DFT results

Task: estimate the r2SCAN+SOC result for electrons in Mg2Nb2O7 (C2/m).
Answer: Seebeck coefficient at 900 K (doping 1e+18 per cm³) -754 μV/K, Seebeck coefficient at 900 K (doping 1e+19 per cm³) -556 μV/K, Seebeck coefficient at 900 K (doping 1e+20 per cm³) -359 μV/K and Seebeck coefficient at 900 K (doping 1e+21 per cm³) -170 μV/K

Q: What does HSE06+SOC give for holes in the valence band of Li$_{2}$VO$_{6}$P (Pna2$_{1}$) (remark: The holes are so heavy that they may hop rather than move in bands, which the calculation assumes)?
A: The Seebeck coefficient at 900 K (doping 1e+18 per cm³) is 850 μV/K, the Seebeck coefficient at 900 K (doping 1e+19 per cm³) is 652 μV/K, the Seebeck coefficient at 900 K (doping 1e+20 per cm³) is 453 μV/K and the Seebeck coefficient at 900 K (doping 1e+21 per cm³) is 256 μV/K.

Task: estimate the HSE06+SOC result for holes in the valence band of zirconium thallium carbide (P6$_{3}$/mmc).
Answer: Seebeck coefficient at 900 K (doping 1e+18 per cm³) 13 μV/K, Seebeck coefficient at 900 K (doping 1e+19 per cm³) 13 μV/K, Seebeck coefficient at 900 K (doping 1e+20 per cm³) 13 μV/K and Seebeck coefficient at 900 K (doping 1e+21 per cm³) 11 μV/K

Q: What does r2SCAN+SOC give for holes in the valence band of Pt$_{2}$ZrMgSb$_{2}$ (I-42d) (remark: The undoped crystal's own electrons and holes change the coefficient by 10 μV/K or more up to 10¹⁹ per cm³ at 600 K and up to 10¹⁹ at 900 K, and the second set's often at heavier doping and lower temperature too. Those values hang on the gap, and on giving electrons and holes the same relaxation time. HSE06 gives these bands a gap of 0.46 eV)?
A: The Seebeck coefficient at 900 K (doping 1e+18 per cm³) is 69 μV/K, the Seebeck coefficient at 900 K (doping 1e+19 per cm³) is 215 μV/K, the Seebeck coefficient at 900 K (doping 1e+20 per cm³) is 205 μV/K and the Seebeck coefficient at 900 K (doping 1e+21 per cm³) is 87 μV/K.

Task: estimate the r2SCAN+SOC result for n-type carriers in AgBiS$_{2}$O$_{8}$ (R-3).
Answer: Seebeck coefficient at 900 K (doping 1e+18 per cm³) -730 μV/K, Seebeck coefficient at 900 K (doping 1e+19 per cm³) -532 μV/K, Seebeck coefficient at 900 K (doping 1e+20 per cm³) -334 μV/K and Seebeck coefficient at 900 K (doping 1e+21 per cm³) -141 μV/K

Q: What does r2SCAN+SOC give for n-type carriers in Zn$_{3}$MgS$_{4}$ (I-42m)?
A: The Seebeck coefficient at 900 K (doping 1e+18 per cm³) is -446 μV/K, the Seebeck coefficient at 900 K (doping 1e+19 per cm³) is -253 μV/K and the Seebeck coefficient at 900 K (doping 1e+20 per cm³) is -97 μV/K.

Task: estimate the HSE06+SOC result for n-type carriers in C$_{12}$H$_{12}$F$_{4}$O$_{8}$Zn (P-1).
Answer: Seebeck coefficient at 900 K (doping 1e+18 per cm³) -721 μV/K, Seebeck coefficient at 900 K (doping 1e+19 per cm³) -522 μV/K, Seebeck coefficient at 900 K (doping 1e+20 per cm³) -322 μV/K and Seebeck coefficient at 900 K (doping 1e+21 per cm³) -111 μV/K

Q: What does r2SCAN+SOC give for electrons in CaTe2 (I4/mcm) (remark: The undoped crystal's own electrons and holes change the coefficient by 10 μV/K or more up to 10¹⁸ per cm³ at 300 K, up to 10¹⁹ at 600 K and up to 10²⁰ at 900 K, and the second set's often at heavier doping and lower temperature too. Those values hang on the gap, and on giving electrons and holes the same relaxation time. r2SCAN usually makes a gap too narrow. HSE06 gives these bands a gap of 0.58 eV)?
A: The Seebeck coefficient at 900 K (doping 1e+18 per cm³) is -63 μV/K, the Seebeck coefficient at 900 K (doping 1e+19 per cm³) is -110 μV/K, the Seebeck coefficient at 900 K (doping 1e+20 per cm³) is -316 μV/K and the Seebeck coefficient at 900 K (doping 1e+21 per cm³) is -198 μV/K.

Task: estimate the r2SCAN+SOC result for holes in the valence band of double perovskite NbLa$_{2}$LiO$_{6}$.
Answer: Seebeck coefficient at 900 K (doping 1e+18 per cm³) 869 μV/K, Seebeck coefficient at 900 K (doping 1e+19 per cm³) 671 μV/K, Seebeck coefficient at 900 K (doping 1e+20 per cm³) 473 μV/K and Seebeck coefficient at 900 K (doping 1e+21 per cm³) 275 μV/K

Q: What does HSE06+SOC give for electrons in La2GaN3 (C2/c)?
A: The Seebeck coefficient at 900 K (doping 1e+18 per cm³) is -704 μV/K, the Seebeck coefficient at 900 K (doping 1e+19 per cm³) is -506 μV/K, the Seebeck coefficient at 900 K (doping 1e+20 per cm³) is -311 μV/K and the Seebeck coefficient at 900 K (doping 1e+21 per cm³) is -137 μV/K.

Task: estimate the HSE06+SOC result for n-type carriers in MgBa$_{2}$AsP (Cmc2$_{1}$).
Answer: Seebeck coefficient at 900 K (doping 1e+18 per cm³) -572 μV/K, Seebeck coefficient at 900 K (doping 1e+19 per cm³) -375 μV/K, Seebeck coefficient at 900 K (doping 1e+20 per cm³) -197 μV/K and Seebeck coefficient at 900 K (doping 1e+21 per cm³) -92 μV/K

Task: estimate the HSE06+SOC result for electrons in HgIn4P4S (R3m).
Answer: Seebeck coefficient at 900 K (doping 1e+18 per cm³) -344 μV/K and Seebeck coefficient at 900 K (doping 1e+19 per cm³) -165 μV/K

Q: What does r2SCAN+SOC give for holes in the valence band of gallium trifluoride (Cmcm) (remark: The holes are so heavy that they may hop rather than move in bands, which the calculation assumes)?
A: The Seebeck coefficient at 900 K (doping 1e+18 per cm³) is 894 μV/K, the Seebeck coefficient at 900 K (doping 1e+19 per cm³) is 696 μV/K, the Seebeck coefficient at 900 K (doping 1e+20 per cm³) is 498 μV/K and the Seebeck coefficient at 900 K (doping 1e+21 per cm³) is 302 μV/K.

Q: What does r2SCAN+SOC give for holes in Y2ScAlO6 (P21/c)?
A: The Seebeck coefficient at 900 K (doping 1e+18 per cm³) is 832 μV/K, the Seebeck coefficient at 900 K (doping 1e+19 per cm³) is 634 μV/K, the Seebeck coefficient at 900 K (doping 1e+20 per cm³) is 437 μV/K and the Seebeck coefficient at 900 K (doping 1e+21 per cm³) is 247 μV/K.

Q: What does HSE06+SOC give for electrons in Ca2(Se2O5)(SeO3) (P-1)?
A: The Seebeck coefficient at 900 K (doping 1e+18 per cm³) is -732 μV/K, the Seebeck coefficient at 900 K (doping 1e+19 per cm³) is -533 μV/K, the Seebeck coefficient at 900 K (doping 1e+20 per cm³) is -334 μV/K and the Seebeck coefficient at 900 K (doping 1e+21 per cm³) is -127 μV/K.

Q: What does r2SCAN+SOC give for holes in the valence band of InBa$_{2}$O$_{3}$Br (P4/nmm)?
A: The Seebeck coefficient at 900 K (doping 1e+18 per cm³) is 670 μV/K, the Seebeck coefficient at 900 K (doping 1e+19 per cm³) is 472 μV/K, the Seebeck coefficient at 900 K (doping 1e+20 per cm³) is 277 μV/K and the Seebeck coefficient at 900 K (doping 1e+21 per cm³) is 122 μV/K.

Task: estimate the r2SCAN+SOC result for electrons in La3Si2O8Cl (C2/c) (remark: The electrons are so heavy that they may hop rather than move in bands, which the calculation assumes).
Answer: Seebeck coefficient at 900 K (doping 1e+18 per cm³) -868 μV/K, Seebeck coefficient at 900 K (doping 1e+19 per cm³) -669 μV/K, Seebeck coefficient at 900 K (doping 1e+20 per cm³) -471 μV/K and Seebeck coefficient at 900 K (doping 1e+21 per cm³) -271 μV/K

Q: What does r2SCAN+SOC give for electrons in LiTlHPO3 (C2)?
A: The Seebeck coefficient at 900 K (doping 1e+18 per cm³) is -781 μV/K, the Seebeck coefficient at 900 K (doping 1e+19 per cm³) is -583 μV/K, the Seebeck coefficient at 900 K (doping 1e+20 per cm³) is -384 μV/K and the Seebeck coefficient at 900 K (doping 1e+21 per cm³) is -184 μV/K.

Q: What does r2SCAN+SOC give for holes in the valence band of Sr$_{3}$Te$_{2}$S (P-3m1)?
A: The Seebeck coefficient at 900 K (doping 1e+18 per cm³) is 582 μV/K, the Seebeck coefficient at 900 K (doping 1e+19 per cm³) is 386 μV/K, the Seebeck coefficient at 900 K (doping 1e+20 per cm³) is 204 μV/K and the Seebeck coefficient at 900 K (doping 1e+21 per cm³) is 84 μV/K.

Q: What does HSE06+SOC give for n-type carriers in rhombohedral perovskite AlBiO$_{3}$?
A: The Seebeck coefficient at 900 K (doping 1e+18 per cm³) is -629 μV/K, the Seebeck coefficient at 900 K (doping 1e+19 per cm³) is -432 μV/K, the Seebeck coefficient at 900 K (doping 1e+20 per cm³) is -239 μV/K and the Seebeck coefficient at 900 K (doping 1e+21 per cm³) is -85 μV/K.

Task: estimate the HSE06+SOC result for holes in the valence band of Bi$_{2}$Se$_{2}$S (Immm).
Answer: Seebeck coefficient at 900 K (doping 1e+18 per cm³) -53 μV/K, Seebeck coefficient at 900 K (doping 1e+19 per cm³) 4 μV/K, Seebeck coefficient at 900 K (doping 1e+20 per cm³) 214 μV/K and Seebeck coefficient at 900 K (doping 1e+21 per cm³) 111 μV/K

Q: What does r2SCAN+SOC give for n-type carriers in ZnMgSi$_{2}$As$_{4}$ (I-4)?
A: The Seebeck coefficient at 900 K (doping 1e+18 per cm³) is -641 μV/K, the Seebeck coefficient at 900 K (doping 1e+19 per cm³) is -445 μV/K, the Seebeck coefficient at 900 K (doping 1e+20 per cm³) is -260 μV/K and the Seebeck coefficient at 900 K (doping 1e+21 per cm³) is -112 μV/K.

Task: estimate the r2SCAN+SOC result for holes in the valence band of caesium hexafluorotitanate (Fm-3m) (remark: The holes are so heavy that they may hop rather than move in bands, which the calculation assumes).
Answer: Seebeck coefficient at 900 K (doping 1e+18 per cm³) 962 μV/K, Seebeck coefficient at 900 K (doping 1e+19 per cm³) 763 μV/K, Seebeck coefficient at 900 K (doping 1e+20 per cm³) 565 μV/K and Seebeck coefficient at 900 K (doping 1e+21 per cm³) 367 μV/K

Q: What does HSE06+SOC give for holes in Rb2Sn2O3 (R-3m)?
A: The Seebeck coefficient at 900 K (doping 1e+18 per cm³) is 472 μV/K, the Seebeck coefficient at 900 K (doping 1e+19 per cm³) is 278 μV/K and the Seebeck coefficient at 900 K (doping 1e+20 per cm³) is 116 μV/K.